* B2 YZn in Pm-3m, #221, +3% strain along the [001] axis, no transverse cell relaxation: DFT (PBEsol) calculated Eg 0.00 eV [experimental value: unstrained YZn (Pm-3m): band gap 0 eV (a metal, no gap)]
* B2 TiRu: LDA (VWN) calculated Eg 0.00 eV [experimental value: band gap 0 eV (B2, a metal, no gap)]